Calculated properties

Calculations on AmPtBa2O6 (space group C2/m) with r²SCAN yield a mean Bader basin volume V_Bader of Ba of 22.5 Å3, a mean Bader basin volume V_Bader of Pt of 12.2 Å3, a mean Bader basin volume V_Bader of Am of 14.8 Å3 and a mean Bader basin volume V_Bader of O of 12.7 Å3.
Calculations on SnAuSbTe3 (space group P21/m) with r2SCAN+rVV10 yield a mean Bader basin volume V_Bader of Au of 22.0 Å3, a mean Bader basin volume V_Bader of Sn of 25.6 Å3, a mean Bader basin volume V_Bader of Sb of 24.7 Å3 and a mean Bader basin volume V_Bader of Te of 35.6 Å3.
Calculations on R-diniobium pentoxide with r²SCAN yield a mean Bader basin volume V_Bader of Nb of 9.5 Å3 and a mean Bader basin volume V_Bader of O of 15.3 Å3.
With r²SCAN, we obtain for Li5NCl2 (space group R-3m) a mean Bader basin volume V_Bader of Li of 3.5 Å3, a mean Bader basin volume V_Bader of N of 28.8 Å3 and a mean Bader basin volume V_Bader of Cl of 31.1 Å3.
Calculations on SnAu8Cu2 (space group Cmmm) with r²SCAN yield a mean Bader basin volume V_Bader of Cu of 11.0 Å3, a mean Bader basin volume V_Bader of Au of 19.3 Å3 and a mean Bader basin volume V_Bader of Sn of 15.8 Å3.
Calculations on Al2AuLa8 (space group C2/m) with r²SCAN yield a mean Bader basin volume V_Bader of La of 30.2 Å3, a mean Bader basin volume V_Bader of Au of 36.1 Å3 and a mean Bader basin volume V_Bader of Al of 35.4 Å3.
Calculations on InCaKSe3 (space group Cmcm) with r2SCAN+rVV10 yield a mean Bader basin volume V_Bader of K of 22.6 Å3, a mean Bader basin volume V_Bader of Ca of 13.9 Å3, a mean Bader basin volume V_Bader of In of 19.9 Å3 and a mean Bader basin volume V_Bader of Se of 40.5 Å3.
Calculations on Co2HfY (space group P4/mmm) with r²SCAN yield a mean Bader basin volume V_Bader of Y of 15.4 Å3, a mean Bader basin volume V_Bader of Hf of 14.4 Å3 and a mean Bader basin volume V_Bader of Co of 20.0 Å3.